Computed values

## Nb₄N₃ in I4/mmm, interstitial H, under 1 bar of H2, if no compound forms
RPBE on rescaled r²SCAN geometries results
remark: not checked against measurements
log10 of the solubility in H atoms per host atom (800 °C): -2.1

## HfB₂ in P6/mmm, interstitial H, under 1 bar of H2, if no compound forms
r²SCAN+rVV10 on rescaled r²SCAN geometries results
remark: not checked against measurements
log10 of the solubility in H atoms per host atom (100 °C): -27.2
log10 of the solubility in H atoms per host atom (400 °C): -16.7
log10 of the solubility in H atoms per host atom (800 °C): -11.8

## Ta in P42/mnm, H trapped at a vacancy, the lowest of the inequivalent Ta sites, vacancies in equilibrium, under 1 bar of H2, if no compound forms
r2SCAN results
remark: not checked against measurements
log10 of the solubility in H atoms per host atom (100 °C): -34.9
log10 of the solubility in H atoms per host atom (400 °C): -21.0
log10 of the solubility in H atoms per host atom (800 °C): -14.5